First-principles data

a-InGaZnO4 obtained at a quenching rate of 270 K ps⁻¹, O atom (bonded to 2 Ga and 1 Zn; 3.99 Å from the defect) at interstitial H (charge +1; as a hydroxyl; nearest metals Ga at 2.3 Å, Ga at 2.5 Å, In at 3.2 Å, Ga at 3.4 Å and In at 3.5 Å) by HSE06 on r²SCAN geometries (remark: such values missed their lab check; a learned potential made the glass; includes a lasting rearrangement of the glass) → quadrupole coupling C_Q of ¹⁷O 6.24 MHz